titanium tantalum tungsten nitride (Ti₂Ta₃W₂N₈) [No. 187], (0001) surface by r2SCAN => surface energy 0.65 J/m²
NaAgAl₂(CO₃)₂(OH)₄ [No. 12] by r2SCAN => magnetization M 0.00 μB per atom
Hf-Re-Os-Au compound Hf₁₂Re₅Os₄Au₅ [No. 65] by r2SCAN => heat of formation -0.58 eV/atom
SiN [No. 36] by r2SCAN => heat of formation -0.98 eV/atom
SiO₂(021) surface [No. 36] by r2SCAN+rVV10 (remark: may be polar) => surface energy 1.58 J/m²; vs experimental value: SiO2 (phase not stated): mean surface energy = 0.3 J/m²
Ba₄As₂Te(310) surface [No. 122] by r2SCAN => surface energy 0.57 J/m²
Tl2Si4O9 [P63/m] by r2SCAN => crystal density 5.89 g/cc, energy above the convex hull of competing phases 43 meV per atom, cohesive energy 5.76 eV/atom
cesium scandium selenide (CsScSe₂) [No. 194] by r2SCAN+rVV10 => crystal density 4.86 g/cc, cohesive energy 4.47 eV/atom
AlLiSiC₂ [No. 14] by the study of doping limits (r2SCAN, against HSE06's band edges) => Fermi-level limit for hole doping, measured upward from the top of the valence band 0.47 eV, n-type doping limit below the CBM 1.13 eV, lower of the n-type and p-type doping limits 0.47 eV
half-Heusler NiErSb by r2SCAN+rVV10 => heat of formation -1.03 eV/atom
palladium titanium tin oxide (PdTi₁₅Sn₄O₄₀) [No. 2], (010) surface by r2SCAN => surface energy 1.09 J/m²
Sc-Nb-Fe-Al compound ScNbFeAl₃ [No. 186] by r2SCAN => crystal density 4.73 g/cc, cohesive energy 4.70 eV/atom, density of states at the Fermi energy 0.513 per eV per atom
cerium nickel antimonide (Ce₄NiSb₄) [No. 121] by r2SCAN => mean E_vac for a set of vacancies 2.49 eV
calcite-type YbBO₃ by HSE06 => calculated electronic band gap 4.53 eV
Al₂Ta₃Ti₅B₈C₂ [No. 194] by r2SCAN => heat of formation -0.91 eV/atom
LaPrNi8Ru2 [Pmmm] by r2SCAN => bulk modulus K 144 GPa